DFT results

Task: estimate the PET-OMat-S (machine-learned potential) result for CrFe$_4$B$_2$Si (I4/mcm).
Answer: VRH shear modulus G 116.6 GPa, E$_{VRH}$ 292.6 GPa, C$_{11}$ 367.2 GPa, C$_{12}$ 125.1 GPa, C$_{13}$ 130.8 GPa and C$_{33}$ 292.6 GPa

Q: What does PBE+D3(BJ) give for SnMoS$_2$Se$_2$ (Pm)?
A: The electronic DOS in a window of about ±0.2 eV centered on the Fermi energy is 0.364 states/eV per atom.